Computed values

Q: What does ωB97M-V//r2SCAN+rVV10 give for the reaction O-SiH3* + H2O + H2O → O-SiH2(OH)* + H2 + H2O (co-reactant's ligand exchange; following O-H* + SiH3(NiPr2) → O-SiH3* + HNiPr2; the grafted Si is bonded to one O of the surface) on hydroxylated (101) surface of α-cristobalite SiO₂, 4.9 OH nm⁻², all single silanols (1.63 nm² cell) (remark: r2SCAN+rVV10 missed its lab check on barriers; a higher saddle may lie on the way)?
A: The activation energy with respect to the adsorbed reactant is 1.45 eV, the energy of the transition state above the separated reactants is 0.17 eV and the reverse barrier from the adsorbed products is 1.88 eV.

Task: estimate the r2SCAN+rVV10 result for the reaction SnCl2(g) + H* → SnHCl2* (insertion in a surface bond) at a surface Si atom on H-passivated Si(110) (1.25 nm² cell) (remark: not checked against measurements).
Answer: ΔE‡ relative to the adsorbed reactants 1.65 eV, ΔETS (vs. separated reactants) 1.07 eV, reverse activation energy 1.54 eV and effective activation barrier E_eff (maximum height of any state above any preceding state) 1.65 eV